Computed values

free-standing HfO2 slab (parent phase: polar orthorhombic Pca21, orientation: (001), cation layers: 6), polar axis along c, 1×2 supercell (52 Å²) with 2 OH⁻ adsorbed on the positive surface and 2 H⁺ on the negative surface, 1 Ca substituting for Hf and 1 oxygen vacancy, dopants in the outermost cation layer of the positive polar surface / LDA on r2SCAN+rVV10 geometries (remark: the same calculation in r2SCAN+rVV10 missed its lab check) / segregation energy from the film's middle (negative if favorable): -0.452 eV per Ca